Simulation summary

Task: estimate the r2SCAN+rVV10 result for the etch step (*Si)2(*SiF)Si• + C2F6(g) → (*Si)2(*SiF)SiF + CF3(CF2)(g) (the dangling bond taking F from C2F6) on (2×1) Si(100) with F on every dimer atom, one each (1.18 nm² surface cell) (remark: this method missed its lab check on barriers; semilocal DFT tends to lower or remove radicals' barriers).
Answer: intrinsic barrier from the adsorbed state 1.07 eV, transition-state energy vs. reactants at infinite separation 0.73 eV, reverse reaction barrier with the products still adsorbed 1.43 eV and Ea,overall (largest rise from any state to a later one, incl. desorption) 1.07 eV

Task: estimate the r2SCAN+rVV10 result for one N2 molecule in hydrogenated amorphous silicon carbide (a-SiC:H, 42 at.% H, Si₄₀C₄₄H₆₀ cell) (saddle-point configuration at one amorphous cell's bottleneck, nearest atom 1.39 Å from the bottleneck center in the gas-free matrix, minimum penetrant–matrix distance N–H 2.11 Å) (remark: the glass is a bond-switching model).
Answer: highest harmonic normal-mode frequency of the gas species with the glass network fixed 2480 cm-1, 2nd highest harmonic vibrational wavenumber of the guest in the rigid glass 260 cm-1, 3rd highest harmonic frequency of the guest (host atoms fixed) 230 cm-1, guest harm. vib. freq. (4th highest, glass fixed) 160 cm-1 and guest harm. vib. freq. (5th highest, glass fixed) 150 cm-1

Q: What does rev-vdW-DF2 give for the decomposition of adsorbed Si₂Cl₆ to adsorbed SiCl₂SiCl₃ and adsorbed Cl on the silicon-terminated (101̄1) face of hexagonal MoSi₂ (remark: not checked against measurements)?
A: The reaction energy with each species adsorbed separately is -0.94 eV.

Q: What does RPBE//rev-vdW-DF2 give for the bond scission of adsorbed CH₃NH₂ that gives CH₃* and NH₂* on the Si-terminated (111) surface of NiSi₂?
A: The activation barrier relative to the adsorbed reactant is 1.83 eV and the saddle-point energy with respect to the gaseous reactant is 1.34 eV.

Task: estimate the r2SCAN+rVV10 result for the reaction C3H7Cl2OSi* + H* → C3H8Cl2OSi at a full inhibitor layer of trichloro(propyl)silane (bound by Si(nPr)Cl3 + H* → SiC3H7Cl2* + HCl; 2.5 per nm²) on amorphous HfO₂ with 6.7 OH/nm² (1.19 nm² supercell) (remark: this method missed its lab check on layers' densities and losses; one patch of a glass that a learned potential made).
Answer: barrier height 1.13 eV, energy of reaction to the adsorbed products 1.08 eV, reaction energy to the separated products 2.61 eV and energy cost of desorbing the volatile by-product 1.54 eV

Task: estimate the PBE0-D3(BJ)//ωB97X-D3(BJ) result for the gas-phase dissociative electron attachment e⁻ + Sn(OH)(OiPr) → Sn(OiPr) + OH⁻ (remark: not checked against measurements).
Answer: thermodynamic energy threshold E_thr at 0 K 2.39 eV

Q: What does harmonic transition-state theory on r2SCAN+rVV10//rev-vdW-DF2 give for the CH₃CH* + O* → CH₃C* + OH* step on the (211) surface of Ir (remark: the same calculation in rev-vdW-DF2 missed its lab check on barriers)?
A: The base-10 logarithm of the per-site forward rate constant in s⁻¹ at 200 °C and unit coverages is -5.0, the base-10 logarithm of the per-site forward rate constant in s⁻¹ at 300 °C and unit coverages is -1.9, the base-10 logarithm of the per-site forward rate constant in s⁻¹ at 400 °C and unit coverages is 0.3 and the log10 of the reverse rate coefficient in s⁻¹ per surface site at 300 °C, for unit coverages of the reacting species is -4.8.

Task: estimate the PBE0-D3(BJ)//ωB97X-D3(BJ) result for the gas-phase dissociative ionization e⁻ + AcOtBu → OtBu⁺ (rearranged) + CH3CO + 2 e⁻ (parent molecule: tert-butyl acetate).
Answer: thermodynamic energy threshold E_thr at 0 K 9.99 eV

Task: estimate the HSE06 hybrid DFT result for wurtzite AlN:La with 25% cation substitution and La columns running along the c axis (Al₃₆La₁₂N₄₈ supercell, zero stress).
Answer: static relative permittivity εr normal to c at constant strain 13.19 and clamped static relative permittivity along the c axis 13.70

Task: estimate the r2SCAN ΔSCF on r2SCAN+rVV10 geometries result for a C atom (in C8H13HfO; bonded to 3 H and C) of the adsorbed product of the step O-H* + Hf(MeCp)2Me(OMe) → O-Hf(MeCp)Me(OMe)* + MeCpH on α-cristobalite SiO₂ (101) with silanol number αOH = 4.9 nm⁻² (single silanols) (surface coverage 0.61 nm⁻²) (remark: not checked against measurements; the product may have lower forms).
Answer: core-level C 1s binding-energy shift (relative to C bonded to 3 H and C in gaseous Hf(MeCp)2Me(OMe)) 0.40 eV, initial-state part of the C 1s shift (relative to C bonded to 3 H and C in gaseous Hf(MeCp)2Me(OMe)) 0.80 eV and final-state (screening) part of the C 1s shift (relative to C bonded to 3 H and C in gaseous Hf(MeCp)2Me(OMe)) -0.40 eV

Task: estimate the harmonic transition-state theory on RPBE//rev-vdW-DF2 result for SiCl₃(ads) → SiCl₂(ads) + Cl(ads) on NiSi(010) (Ni/Si termination, b < a < c).
Answer: log10 of the rate constant of the forward reaction in s⁻¹ at 200 °C 8.8, log10 of the rate constant of the forward reaction in s⁻¹ at 300 °C 9.4, log10 of the rate constant of the forward reaction in s⁻¹ at 400 °C 9.8 and log10 of the reverse rate coefficient in s⁻¹ per surface site at 300 °C, for unit coverages of the reacting species 3.5

Q: What does r2SCAN + T-matrix and Boltzmann transport give for substitutional germanium on the tin site in rutile tin(IV) oxide (1e20 neutral defects per cm³ at 300 K, in the relaxation time approximation) (remark: this method missed its lab check)?
A: The frequency at which the cumulative κL reaches 50% of its total is 2.9 THz and the phonon MFP Λ at κ_cum/κL = 50% is 82 nm.

Task: estimate the PBEsol + Boltzmann transport with a constant mean free path result for PtTl₂ [I4/mcm] (at the r2SCAN equilibrium geometry) (remark: not checked against measurements).
Answer: [ρ(B) − ρ(0)]/ρ(0) (orbital, B ⊥ J, mean of three axes, Bλ = 100 T nm) 2.9 %, [ρ(B) − ρ(0)]/ρ(0) (orbital, B ⊥ J, mean of three axes, Bλ = 1000 T nm) 74 %, orbital Δρ/ρ (B ∥ I, three-axis average, Bℓ = 100 T nm) 1.6 % and orbital Δρ/ρ (B ∥ I, three-axis average, Bℓ = 1000 T nm) 23 %

Task: estimate the DFT (PBEsol) result for substitutional indium on the silicon site in epsilon-cobalt monosilicide (remark: not checked against measurements).
Answer: defect relaxation volume 9.7 Å³, slope of the defect formation energy versus biaxial strain in the (001) plane (tensile positive) -177 meV/% and formation energy change per unit tensile strain under [100] uniaxial stress -64 meV/%

Q: What does RPBE//rev-vdW-DF2 give for CH₂N(CH₂)CHC adsorption on Ni-terminated δ-Ni₂Si(100), axes ordered b < a < c (remark: the same calculation in rev-vdW-DF2 missed its lab check)?
A: The ΔE_form with CH₄, NH₃ and H₂ gases as the energy reference is 7.27 eV.

Q: What does r2SCAN+rVV10 give for the reaction O-H* + HfCl4 → O-HfCl3* + HCl at a full inhibitor layer of trimethoxy(propyl)silane (bound by Si(nPr)(OMe)3 + H* → SiC5H13O2* + CH4O; 2.0 per nm²) on amorphous TiO2 with 4.1 OH per nm² (1.46 nm² cell) (remark: not checked against measurements; from a constrained structure, not a true saddle; one patch of a glass that a learned potential made; the top may be a constrained point on the way into the layer)?
A: The ETS − E(separated reactants) is -0.55 eV and the change in transition-state energy due to the inhibitor (inhibited − uninhibited, most favorable site on each) is 0.93 eV.

Q: What does LDA on r2SCAN+rVV10 geometries give for a freestanding (100)-oriented nonpolar Pbcn Hf₀.₅Zr₀.₅O₂ thin film with a thickness of 6 cation layers ((hkl) in the 4.9 × 5.7 × 5.2 Å cell setting, Hf/Zr ordered in alternate planes, in-plane εxx = εyy = -3%, no adsorbates) (remark: not checked against measurements; the film left that phase as it relaxed, and what it became depends on the search)?
A: The surface excess energy per unit area, averaged over both sides and referenced to the equally strained crystal is 1.474 J m⁻², the total energy minus that of the strain-free bulk P21/c structure is 619.4 meV per cation and the magnitude of the vacuum-level step across the film is 0.00 eV.

Q: What does r2SCAN meta-GGA give for the C54 TiSi2(001) / 4 atomic planes of W2N (fcc metal with ordered N in half of its octahedral holes)(001) / C54 TiSi2(001) junction (stack read upward, surface cells matched 7:8:7, imposed strain up to 2.5%, close-packed-row misorientation 14° at the first interface and 14° at the second, lattice constants increasing from a to c) (remark: this method missed its lab check; an idealized interface; a layer is distorted or partly rebuilt; it has moments that may be an artifact)?
A: The work of adhesion between W₂N and upper TiSi₂ is 3.63 J m⁻².

Q: What does PBEsol on HSE06 geometries give for interstitial H (charge -1; 2.0 Å into the amorphous Al2O3 from the interface; nearest its centre are H at 0.0 Å, Al at 1.6 Å and Al at 2.0 Å) in a stack of amorphous ZrO₂ film on amorphous Al₂O₃ (remark: atoms' shifts narrowly missed their lab check; one small model of the interface; includes a wider rearrangement of the stack)?
A: The initial-state O 1s BE shift due to the defect for the atom with the lower of 2 distinct values 3.2 Å from its center is -0.20 eV, the initial-state contribution to the defect-induced O 1s binding-energy shift ΔEB of an individual atom 3.2 Å from the defect center (algebraically higher of 2 distinct shifts at that distance) is -0.06 eV and the defect-induced initial-state Al 2p core-level shift for one atom 3.2 Å from the defect center is -0.20 eV.

Q: What does collision theory for hard spheres 5 Å across give for the gas-phase ligand exchange MoI4 + AlH(CH3)2 → MoHI3 + Al(CH3)2I (remark: not checked against measurements; no saddle was found, and the real rate may be far lower)?
A: The upper-bound log₁₀[k∞(100 °C)/(cm³ molec⁻¹ s⁻¹)] is -9.5, the upper-bound log₁₀[k∞(200 °C)/(cm³ molec⁻¹ s⁻¹)] is -9.5, the upper-bound log₁₀[k∞(300 °C)/(cm³ molec⁻¹ s⁻¹)] is -9.4 and the upper-bound log₁₀[k∞(400 °C)/(cm³ molec⁻¹ s⁻¹)] is -9.4.

Q: What does rev-vdW-DF2 give for the reaction Al(CH3CH(CH2)CH3)3Cl* + RuCl(CO)3* → Al(CH3CH(CH2)CH3)2Cl* + Ru(CH3CH(CH2)CH3)Cl(CO)3* on Al-terminated RuAl(100) (remark: a much lower path may exist)?
A: The TS Al···C distance (bond cleavage) is 2.29 Å, the d(C–Ru) at the transition state for the incipient bond is 2.37 Å, the absolute value of the transition-state imaginary frequency, frozen slab is 293 cm-1, the q_Bader(ads) at the TS is -2.57 e and the zero-point energy correction to the forward activation energy is 0.05 eV.

Q: What does scalar-relativistic PBE0 give for a two-atom system of uncharged Mo and Sn in free space (energies in the center-of-mass system, collision at zero impact parameter, lowest state found) (remark: not checked against measurements)?
A: The classical turning point at 1000 eV is 0.702 Å and the classical turning point at 3000 eV is 0.501 Å.

Q: What does r2SCAN meta-GGA give for an In atom (bonded to 5 O; 3.08 Å from the defect) at interstitial H (charge -1; as H on metal; nearest metals Ga at 1.7 Å, In at 1.9 Å, Zn at 2.7 Å, In at 3.1 Å and Zn at 3.2 Å) in amorphous In-Ga-Zn oxide (In:Ga:Zn = 1:1:2) (remark: not checked against measurements; a learned potential made the glass; usually not the lowest form at this charge; without the cell's charged background, about 0.2 eV higher per unit of positive charge; with the core hole its sign may differ)?
A: The initial-state ΔBE(In 1s) vs. the In mean in the defect-free film is 0.18 eV and the defect-induced initial-state shift in the In 1s binding energy of the same atom is 0.02 eV.

Task: estimate the scalar-relativistic ωB97M-V result for a two-atom system of uncharged Cd and La in free space (lowest electronic state found, unrestricted calculation) (remark: unlike r2SCAN's).
Answer: number of unpaired electrons (nα − nβ) at r = 0.6 Å 3, number of unpaired electrons (nα − nβ) at r = 1 Å 3, number of unpaired electrons (nα − nβ) at r = 1.5 Å 1, number of unpaired electrons (nα − nβ) at r = 1.6 Å 1 and number of unpaired electrons (nα − nβ) at r = 1.8 Å 1

Task: estimate the DFT (PBEsol) result for Hf₀.₅Zr₀.₅O₂ with tungsten on 6.25% of its cation sites and charge-compensating vacancies on 3.12% of its cation sites, in the polar orthorhombic Pca2_1 phase (unstressed, disorder represented by a single Zr₁₅Hf₁₄W₂O₆₄ quasirandom cell).
Answer: mean static relative permittivity at constant strain 25.2, static dielectric tensor component ε11 at fixed strain, with 1 along the long axis a 22.9, static relative permittivity εr along the b axis at constant strain 26.6 and static dielectric tensor component ε33 at fixed strain, with 3 along the polar axis c 26.2

Q: What does RPBE//rev-vdW-DF2 give for the reaction Ru(C6H6)(tmm)* + O* → Ru(tmm)* + cyclo[CH(O)CHCHCHCHCH]* on Ru(0001) (tmm: trimethylenemethane) (remark: this method puts whole depositions too far uphill)?
A: The reaction energy with each species adsorbed separately is -0.55 eV.

Q: What does LC-ωPBE-D3(BJ)/SMD//B3LYP-D4 give for the aqueous cleavage of the Si-H bond of Si(SiH3)3-H (a cluster model of silicon) by HF2⁻ (3 further explicit waters, etchant at 1 mol/L, associative path) (remark: this method missed its lab check)?
A: The Gibbs free energy barrier at 25 °C (largest rise from the reactants or any preceding minimum) is 89.1 kJ mol⁻¹ and the log10 of the per-bond transition state theory rate in s⁻¹ at 25 °C in 1 M etchant is -2.8.

Q: What does LC-ωPBE-D3(BJ)/SMD//B3LYP-D4 give for Si-N bond scission by aqueous HCl in Si(OH)₃-N(SiH₃)₂ (a model cluster for Si3N4) (reactants plus 3 explicit H2O, preformed etchant complex conc. 1 M, direct non-adduct route) (remark: this method missed its lab check; the change with temperature is unreliable; ωB97M-V's Si-N barriers are far below those from measured etch rates)?
A: The per-bond log10 TST rate (rate in s⁻¹) for 1 M preassociated etchant at T = 80 °C is 2.7.

Task: estimate the LC-ωPBE-D3(BJ)/SMD//B3LYP-D4 with no outer waters result for the formation of [Hg(C₃H₄N₂)(OH)(H₂O)]⁺ from [Hg(H₂O)₆]²⁺ and C₃H₃N₂⁻ with release of 4 H₂O in aqueous solution (ligand, in any protonation state: imidazole) (remark: the same calculation in ωB97M-V/SMD missed its lab check; the method's mean absolute error on like measurements is 8.8 log units).
Answer: common logarithm of the equilibrium binding constant at 25 °C 35.2

Task: estimate the binary-encounter-Bethe (BEB) theory on Hartree-Fock orbitals with an ωB97M-V threshold result for gaseous Mo(OMe)3 (name: trimethoxomolybdenum) (remark: not checked against measurements; Hartree-Fock's electronic state may differ from DFT's).
Answer: total electron-impact ionization cross section at 50 eV 15.5 Å², total electron-impact ionization cross section at 70 eV 17.0 Å², total electron-impact ionization cross section at 100 eV 17.1 Å², total electron-impact ionization cross section at 200 eV 14.2 Å², total electron-impact ionization cross section at 500 eV 8.67 Å² and total electron-impact ionization cross section at 1000 eV 5.33 Å²

Task: estimate the HSE06 hybrid DFT result for near-interfacial V_O defect with one N atom added, a-SiO₂ on a-InGaZnO₄ (0.8 Å into the a-InGaZnO₄ from interface 1) (remark: one site in one model; the glass itself may hold the carrier; this method missed its lab check).
Answer: thermodynamic transition level ε(0/-1) relative to the valence band maximum of amorphous InGaZnO₄ 2.18 eV

Task: estimate the r2SCAN+rVV10 result for a Cl atom (bonded to 2 Zr of the surface) of reacted Si2Cl6 (split into Cl4Si2 (on O and Zr) and 2 × Cl (on Zr)) on bare m-ZrO₂(1̄11) surface (surface coverage 0.75 nm⁻²) (remark: other products may be lower).
Answer: shortest Cl–Zr_surf bond distance 2.59 Å, maximum Cl–Zr bond distance to the substrate 2.98 Å and Δz above the uppermost heavy atom of the adsorbate-free surface 0.9 Å